Ge2SeTe (R3m) was studied in rev-vdW-DF2 (remark: doubtful: the gap is so narrow that the bands may be inverted), where its electron band mass equals 0.22 m_e.

Within GLLB-SC, SrBe2PAs (I4mm) is found to have an electron band mass of 0.29 m_e.

Within DFT (PBEsol), BeMg2Te2Se (Cm) is found to have an electron band mass of 0.22 m_e.

Cd4ZnSe5 (I-4) was studied in DFT (r2SCAN), where its electron band mass equals 0.10 m_e.

SrMg5Te5Se (Cm) was studied in DFT (PBEsol), where its electron band mass equals 0.30 m_e.

Within rVV10, Al4SeS5 (Cm) is found to have an electron band mass of 0.60 m_e.

Within SCAN, CdSnO3 (P21/m) is found to have an electron band mass of 0.22 m_e.

Fr4Mg2SeS3 (Cm) was studied in MS-PBEl, where its electron band mass equals 0.27 m_e.

GaAl3Sb2As2 (Amm2) was studied in hybrid DFT (HSE06) (remark: doubtful), where its electron band mass equals 0.12 m_e.

RbKMgSnTe4 (I222) was studied in HLE17, where its electron band mass equals 0.54 m_e.

A 2D sheet of WMoTe4 (Cmm2) (3L) was studied in rVV10 (remark: doubtful), where its electron band mass equals 0.84 m_e.

Sr3As2P (P-62m) was studied in BEEF-vdW (remark: doubtful: the gap is so narrow that the bands may be inverted), where its electron band mass equals 0.21 m_e.